crystal	space group	system	theory	remark	result
a single Mn adatom at a close-packed step of Rh(100)	-	-	RPBE	the same calculation in r2SCAN+rVV10 missed its lab check on barriers	energy barrier for adatom hops across the upper terrace 0.605 eV; diffusion barrier for hopping along the lower step edge 0.443 eV; step-down diffusion barrier via the hopping mechanism, relative to the upper-edge site 0.924 eV; additional step-edge barrier for hopping down, taken as descent saddle energy minus terrace saddle energy 0.396 eV; exchange barrier for interlayer transport down the step, measured from the upper-edge site 1.036 eV; step-edge (Ehrlich–Schwoebel) barrier for interlayer exchange, descent saddle minus terrace saddle 0.509 eV
Si(100)-2×1 saturated with coadsorbed OH and H (one pair per dimer, all OH on one side of the row)	-	reaction O-H* + Ti(NMe2)4 → O-Ti(NMe2)3* + HNMe2 (first ligand exchange), 1.18 nm² cell	HSE06-D3(BJ)//r2SCAN+rVV10 with a ωB97M-V cluster correction	not checked against measurements	energy of adsorption of the unreacted species (exothermic taken as negative) -0.95 eV; reaction energy from separated reactants to separated products -1.58 eV; net energy change for adsorption plus surface reaction, starting from separated reactants and excluding product desorption -2.13 eV; desorption energy of the gas-phase product 0.55 eV
AlH3(N(CH3)3) adsorbed on Al-terminated γ-TiAl(110) precovered with 8.8 Cl per nm²	-	1.37 nm² cell	rev-vdW-DF2	the surface itself rearranges; the layer rearranges into a lower form than its reference; an adsorbed state may be short-lived; it may split as it lands; the layer has a lower arrangement that the search missed; the search may have missed a lower arrangement of the layer; may include a further rebuilding of the surface; the layer is metastable	shortest bond between an Al atom of the adsorbate and an Al atom of the surface 2.82 Å; shortest H-Al distance (adsorbate H, surface Al) 1.73 Å; internal Al-N bond length of the adsorbate 2.06 Å; internal C-N bond length of the adsorbate 1.49 Å; internal Al-H bond length of the adsorbate 1.72 Å
zinc-blende GaP	F-43m	Mg on Ga's site next to a vacancy of P, charge -1, spin 1/2, about Cs symmetry, nucleus: Ga with 3 P at 2.38 to 2.46 Å, 3.62 Å from the atom with the most spin, mean of 2 alike	r2SCAN on HSE06 geometries	the isotropic part lacks core polarization; in a test radical the isotropic part was over 25% off the all-electron value	A_iso(⁶⁹Ga) 358 MHz; ⁶⁹Ga anisotropic hyperfine parameter b (A∥ = a + 2b) 11.8 MHz
amorphous In-Ga-Zn oxide (In:Ga:Zn = 1:1:4)	-	Ga atom (bonded to 4 O; 3.23 Å from the defect) at interstitial H (charge -1; as a hydroxyl; nearest metals Zn at 2.5 Å, Zn at 2.5 Å, Zn at 2.5 Å, Zn at 2.8 Å and Ga at 3.2 Å)	r2SCAN	not checked against measurements; a learned potential made the glass; it may ionize in a larger cell; metals trap two of the electrons, and in HSE06 such forms are almost never as stable as charge +1; without the cell's charged background, about 0.2 eV higher per unit of positive charge; with the core hole its sign may differ	Ga 1s binding energy shift in the initial-state approximation, relative to the Ga mean in the pristine film -0.04 eV; initial-state Ga 1s core-level shift (CLS) from the same atom's binding energy in the pristine structure -0.11 eV
hydroxylated monoclinic HfO2(001), with 7.6 bridging OH per nm²	-	C atom (in C4HF6; bonded to 2 F and C) of reacted hexafluorobutadiene (turned into C4HF6 (with H from the slab, on Hf and O)), coverage 0.95 per nm²	r2SCAN on r2SCAN+rVV10 geometries	other products may be lower	net Bader charge of the carbon atom in the ground state 1.16 e
HfSiO4	I41/amd	P on Si's site next to Ti on Hf's site, in its lowest form at each charge	HSE06	not checked against measurements	acceptor level (-/0) above Ev 5.89 eV; pressure coefficient of ε(0/-1) − EV 43 meV/GPa; pressure coefficient of the depth of the (0/-1) charge transition level below the conduction band edge -18 meV/GPa
AlP (aluminum phosphide)	F-43m, No. 216	Zn on Al's site at the Al core of the 30° Shockley partial, Burgers vector 1/6⟨112⟩, line along ⟨110⟩, glide plane (111), core structure: glide set, with its core atoms paired along the line, one defect per 15.5 Å of line	HSE06 on r2SCAN geometries	not checked against measurements	equilibrium charge state q at the dislocation core for EF = E_VBM + 55% of Eg 1 e; most stable charge state in the bulk with the Fermi level 55% of the way up the gap -1 e; (0/-1) transition level above the bulk valence band maximum for the defect in bulk material 0.19 eV